DFT results

SiBPO6 (P2_12_12_1, orthorhombic); r2SCAN; volume 11.3 Å³/atom